Calculated properties

Formula, Symmetry, Case, Method, Remark, Result
Li2PdSb, F-43m, r2SCAN structure, LAK + Boltzmann transport with a constant mean free path, the same calculation in r2SCAN missed its lab check, low-field Hall coefficient R_0 at T = 295 K 2.57 ×10⁻¹⁰ m³/C
pristine MgO(100) surface, -, "reaction Mg* + CH3COOH(g) → Mg(CH3COO)* + H* (on O) at a top Mg atom (originally bonded to 5 O), lateral cell area of 1.41 nm²", HSE06-D3(BJ)//r2SCAN+rVV10, not checked against measurements, reaction energy of ligand uptake -1.66 eV
rutile-type TiO2–SiO2 superlattice with (101) interfaces, -, "1 and 3 cation planes in turn, stress-free, space group P21, the ideal rutile cell's axes, single domain at 0 K and fixed strain", DFT-LDA, "the same calculation in r2SCAN+rVV10 missed its lab check; functionals disagree on how polar it is; the cell is polar, so this may be a frozen ferroelectric's response; undoped rutile TiO2 comes out much too soft", mean static relative permittivity 31.8; static dielectric constant perpendicular to the layers 15.8; static relative permittivity along the a axis 36.7; total (electronic + ionic) dielectric constant along b 41.8; ε_c(0) 16.8
a-GaZnO (Ga:Zn = 1:1), -, "Zn atom (bonded to 3 O; to 4 O without the defect; 2.84 Å from the defect) at interstitial H (charge -1; as a hydroxyl; nearest metals Ga at 2.5 Å, Ga at 2.5 Å, Zn at 2.5 Å, Zn at 2.6 Å and Zn at 2.8 Å)", r2SCAN meta-GGA, "not checked against measurements; a learned potential made the glass; metals trap two of the electrons, and in HSE06 such forms are almost never as stable as charge +1; without the cell's charged background, about 0.2 eV higher per unit of positive charge; with the core hole its sign may differ", "ΔE_B(Zn 1s, initial state) with respect to the pristine-film Zn average 0.67 eV; initial-state chemical shift of the Zn 1s XPS binding energy from the same atom's defect-free value 0.37 eV"
F2 on an a-HfO2 surface with an OH density of 6.7 nm⁻², -, "coverage 0.84 per nm², reacted: split into 2 × F (on Hf), 1 F-F bond opened", HSE06-D3//r2SCAN+rVV10, "not checked against measurements; one small patch, and a learned potential made the glass", "reactive chemisorption energy, gas-phase reference (negative = exothermic) -3.75 eV"
a-InGaO (In:Ga = 1:1), -, "O atom (bonded to 4 In; 2.84 Å from the defect) at an O vacancy holding two H (charge 0; as two H on metals; the missing O was bonded to 1 In and 2 Ga; nearest metals Ga at 1.8 Å, In at 2.1 Å, Ga at 2.9 Å, Ga at 3.0 Å and Ga at 3.3 Å)", HSE06 on r2SCAN geometries, such values missed their lab check; a learned potential made the glass; includes a lasting rearrangement of the glass, ¹⁷O quadrupolar coupling constant C_Q 1.96 MHz
the gas-phase dissociation ZrF4(C2H4)⁻ → ZrF3(C2H4)⁻ + F, -, -, ωB97M-V//ωB97X-D3(BJ), not checked against measurements, energy of dissociation at 0 K 5.28 eV
aqueous-phase reaction of F⁻ with SiH2(OH)-SiH2SiH3 (Si cluster model) that breaks the Si-Si bond, -, "3 extra explicit H2O, [etchant] = 1 M, associative pathway", ωB97M-V/SMD//B3LYP-D4, this method missed its lab check, electronic energy change from the isolated reactants to the product complex -126.6 kJ/mol
the aqueous cleavage of the Si-O bond of Si(OH)2F-OSiH3 (a cluster model of SiO2) by H2O2 (keeping its O-O bond), -, "3 further explicit waters, etchant at 1 mol/L, associative path", ωB97M-V/SMD//B3LYP-D4, "this method missed its lab check; in ωB97M-V/SMD it lies below a neighboring minimum, so is no barrier from that side", free energy of TS1 (Si–O formation with H transfer) relative to the isolated reactants at 25 °C 48.7 kJ/mol
"titanium-doped tetragonal-phase Hf0.5Zr0.5O2 (P42/nmc), doping level 18.8% of cation sites", -, "fully relaxed, single Hf13Zr13Ti6O64 SQS", r2SCAN+rVV10, "the tetragonal cell is distorted, and is tetragonal only on average", average Bader charge of Ti 2.35 e; average Bader charge of Hf 2.73 e; average Bader charge of Zr 2.69 e; average Bader charge of O -1.32 e
Y-substituted wurtzite AlN (16.7% cation-site substitution), -, "(0001) film, equibiaxial strain -1%, one SQS realization (Al40Y8N48), single polarization domain", r2SCAN+rVV10, not checked against measurements, "piezoelectric constant e33 1.59 C/m2; piezoelectric constant e31 -0.79 C/m2; piezoelectric constant e15 -0.48 C/m2; effective piezoelectric stress coefficient e31,f of a clamped film -1.42 C/m2"
an isolated pair of neutral Zn and Ru atoms, -, "lowest electronic state found, relative to the separate atoms", scalar-relativistic LDA, not checked against measurements, interaction potential at an internuclear distance of 1.3 Å 31.97 eV; interaction potential at an internuclear distance of 1.4 Å 20.04 eV; interaction potential at an internuclear distance of 1.5 Å 12.35 eV; interaction potential at an internuclear distance of 1.6 Å 7.056 eV; interaction potential at an internuclear distance of 1.8 Å 1.509 eV; interaction potential at an internuclear distance of 2 Å -0.597 eV
a-InGaO (In:Ga = 3:1), -, "O atom (bonded to 4 In; 3.57 Å from the defect) at an O vacancy (charge +2; the missing O was bonded to 4 In; nearest metals In at 2.3 Å, In at 2.3 Å, In at 2.5 Å, In at 3.0 Å and In at 3.2 Å)", r2SCAN meta-GGA, such values missed their lab check; a learned potential made the glass; includes a lasting rearrangement of the glass, ¹⁷O quadrupolar coupling constant C_Q -2.80 MHz; EFG asymmetry parameter η 0.13
beta-molybdenum monoboride, Cmcm, "J ⟂ [001] within the (100) surface plane, single crystal, Fuchs-Sondheimer-type diffuse surfaces with p = 0", r2SCAN + a Boltzmann size-effect model, not checked against measurements; its bulk resistivity comes from a calculation that missed its lab check, "295 K resistivity of a square nanowire, 5 nm × 5 nm cross-section 29.3 uOhm cm; 295 K resistivity of a square nanowire, 10 nm × 10 nm cross-section 20.5 uOhm cm; 295 K resistivity of a square nanowire, 20 nm × 20 nm cross-section 16.2 uOhm cm"
bond scission in a free WCl5(C2H4) molecule to form WCl5 and C2H4, -, -, B2GP-PLYP-D3(BJ)//ωB97X-D3(BJ), not checked against measurements, "bond strength (BDE, 0 K) 0.40 eV"
gaseous HNSi⁺, -, "doublet, cation of: iminosilylene", ωB97X-D3(BJ), -, vibrational zero-point energy 0.338 eV